Holes in chalcopyrite ZnSiP2 (space group I-42d) was studied in PBEsol on HSE06 bands+SOC (remark: The power factor isn't converged with the carriers' mesh of wavevectors), where its charge-carrier drift mobility μ at a temperature of 300 K equals 400 cm² V⁻¹ s⁻¹, its 300 K thermoelectric weighted mobility (μ_W) equals 140 cm² V⁻¹ s⁻¹, its D(300 K) equals 10 cm²/s, its carrier momentum relaxation time τ_m at T = 300 K equals 110 fs, its percent of resistivity from LA and TA phonons (rounded to the nearest 5%) equals 10 and its conductivity mass (300 K) equals 0.50 m_e.
Electrons in Bi2O2Se (space group I4/mmm) was studied in PBEsol on HSE06 bands+SOC (remark: The power factor isn't converged with the carriers' mesh of wavevectors), where its charge-carrier drift mobility μ at a temperature of 300 K equals 310 cm² V⁻¹ s⁻¹, its 300 K thermoelectric weighted mobility (μ_W) equals 31 cm² V⁻¹ s⁻¹, its D(300 K) equals 8.0 cm²/s, its carrier momentum relaxation time τ_m at T = 300 K equals 35 fs, its percent of resistivity from LA and TA phonons (rounded to the nearest 5%) equals 0.00 and its conductivity mass (300 K) equals 0.20 m_e.
Within PBEsol on HSE06 bands+SOC, holes in zinc-blende AlAs (space group F-43m) is found to have a charge-carrier drift mobility μ at a temperature of 300 K of 210 cm² V⁻¹ s⁻¹, a 300 K thermoelectric weighted mobility (μ_W) of 180 cm² V⁻¹ s⁻¹, a D(300 K) of 5.4 cm²/s, a carrier momentum relaxation time τ_m at T = 300 K of 67 fs, a percent of resistivity from LA and TA phonons (rounded to the nearest 5%) of 25 and a conductivity mass (300 K) of 0.58 m_e.
Within PBEsol on HSE06 bands, negative charge carriers (e⁻) in alpha-BeO is found to have a drift mobility along the a axis at 300 K of 460 cm² V⁻¹ s⁻¹ and a carrier drift mobility in the c direction at 300 K of 450 cm² V⁻¹ s⁻¹.
Within PBEsol on HSE06 bands+SOC, mobile holes (h⁺) in alpha-quartz SiO2 (space group P3_221, no. 154) (remark: At their thermal speed the carriers would travel less than 0.5 nm between collisions, so transport in bands, which the calculation assumes, doesn't hold) is found to have a drift mobility along the a axis at 300 K of 0.86 cm² V⁻¹ s⁻¹ and a carrier drift mobility in the c direction at 300 K of 3.7 cm² V⁻¹ s⁻¹.
Within PBEsol on HSE06 bands+SOC, electrons in MgMoN2 (space group P63/mmc) is found to have a charge-carrier drift mobility μ at a temperature of 300 K of 170 cm² V⁻¹ s⁻¹, a 300 K thermoelectric weighted mobility (μ_W) of 790 cm² V⁻¹ s⁻¹, a D(300 K) of 4.4 cm²/s, a carrier momentum relaxation time τ_m at T = 300 K of 54 fs, a percent of resistivity from LA and TA phonons (rounded to the nearest 5%) of 5 and a conductivity mass (300 K) of 0.55 m_e.
Within PBEsol on HSE06 bands+SOC, mobile holes (h⁺) in CdAs2 (space group I4_122, no. 98) (remark: Along at least one direction, the mobility isn't converged; The power factor isn't converged with the carriers' mesh of wavevectors) is found to have a drift mobility along the a axis at 300 K of 150 cm² V⁻¹ s⁻¹ and a carrier drift mobility in the c direction at 300 K of 140 cm² V⁻¹ s⁻¹.
Within PBEsol on HSE06 bands, negative charge carriers (e⁻) in ordered AlSb0.5As0.5 (space group P-4m2, no. 115) is found to have a drift mobility along the a axis at 300 K of 1700 cm² V⁻¹ s⁻¹ and a carrier drift mobility in the c direction at 300 K of 1600 cm² V⁻¹ s⁻¹.